DFT results

Ni(CH2CHCH2)Cp adsorbed on Ni-terminated δ-Ni2Si(100) (axes b < a < c) precovered with 7.6 H per nm², slab area 1.05 × 10⁻¹⁴ cm² per cell | optB88-vdW//rev-vdW-DF2 (remark: the same calculation in rev-vdW-DF2 missed its lab check on clean surfaces) | formation energy (against Ni(CH2CHCH2)Cp(g)) -1.78 eV
CCCHCHCO on Ir(100) | rev-vdW-DF2 (remark: this method missed its lab check) | formation energy (against CH4(g), H2O(g) and H2(g)) 4.98 eV
O vacancy near the Al2O3/In-terminated InP(001) interface, 5.8 Å into the amorphous Al2O3 from interface 1, the upper cation-terminated (001) face of InP against Al2O3, at a site bonded to 3 Al, Fermi level at the VBM of InP, against O2 molecules | HSE06 (remark: one site in one model; not checked against measurements) | formation energy (charge +1) 4.58 eV | formation energy (charge 0) 6.48 eV
CCHC adsorbed on Rh(111) precovered with 6.0 N per nm², 1.01 nm² cell | rev-vdW-DF2 (remark: this method missed its lab check on clean surfaces; the layer has a lower arrangement that the search missed) | formation energy (against CH4(g) and H2(g)) 4.75 eV | change in adsorption energy from the clean surface (positive if weaker) 0.89 eV
interstitially incorporated C close to where the SiO2 film meets the 4H-SiC(1-100) substrate, 1.1 Å into the amorphous SiO2 from interface 1, bonded to 1 C + 1 O at charge +2, bonded to 1 O + 2 Si at charge -2, Fermi level at the VBM of 4H-SiC, against graphite | HISS (remark: one site in one model; includes a wider rearrangement of the stack; its rebonding leaves an atom further out short of a bond; the defect moves or rebonds away from this site; its depth differs with its charge; not checked against measurements) | formation energy (charge +1) 2.10 eV
CH3C(CH)CH2* on Al/Cu-terminated θ-CuAl2(101) | r2SCAN+rVV10//rev-vdW-DF2 (remark: the same calculation in rev-vdW-DF2 missed its lab check) | formation energy (against CH4(g) and H2(g)) 3.88 eV
COOH adsorbed on Mo(110) precovered with 2.3 (EtCp) per nm², 1.75 nm² cell | RPBE//rev-vdW-DF2 (remark: the same calculation in rev-vdW-DF2 missed its lab check on clean surfaces) | formation energy (against H2O(g), CH4(g) and H2(g)) 2.16 eV
Ti(CH3) adsorbed on the Si/Ti-terminated Ti5Si3(0001) surface | rev-vdW-DF2 (remark: this method missed its lab check; the program warned about an electronic state) | formation energy (against Ti(s), CH4(g) and H2(g)) -0.20 eV
Al(CH3)2 adsorbed on the PF3-precovered (2.9 nm⁻²), Al/Ir-terminated IrAl(110) surface, slab area 1.02 × 10⁻¹⁴ cm² per cell | optB88-vdW//rev-vdW-DF2 (remark: the same calculation in rev-vdW-DF2 missed its lab check on clean surfaces; a bond is so stretched that an adsorbate may be little more than its pieces) | formation energy (against Al(s), CH4(g) and H2(g)) -0.53 eV | change in adsorption energy from the clean surface (positive if weaker) 0.00 eV
SiH3 on Si-terminated tetragonal WSi2(112) in the presence of preadsorbed tungsten (18.5 × 10¹⁴ atoms/cm²), slab area 1.24 × 10⁻¹⁴ cm² per cell | r2SCAN+rVV10//rev-vdW-DF2 (remark: the same calculation in rev-vdW-DF2 missed its lab check on clean surfaces; an adsorbed state may be short-lived; the layer is metastable) | formation energy (against SiH4(g) and H2(g)) -3.22 eV